First-principles data

Task: estimate the RPBE//rev-vdW-DF2 result for the reaction Ru(CO)2* → Ru(CO)* + CO* on Ru(0001).
Answer: activation energy from the adsorbed reactant 0.13 eV

Q: What does r²SCAN+rVV10//rev-vdW-DF2 give for *CH2C(O)CHC(CH2)O → *CH2C(O)CHC(CH)O + *H over Rh(111) (remark: the same calculation in rev-vdW-DF2 missed its lab check; the slab's lower magnetic state isn't used)?
A: The activation energy from the adsorbed reactant is 1.24 eV.

Q: What does rev-vdW-DF2 give for *MoBr4 → *MoBr3 + *Br over Mo(110) (remark: this method missed its lab check; the path may rise further; it probably has a faster way to split; only an estimate, as no saddle converged; a reactant or product has no intact minimum; further bonds break past the saddle)?
A: The activation energy from the adsorbed reactant is 0.00 eV and the saddle-point energy with respect to the gaseous reactant is -6.38 eV.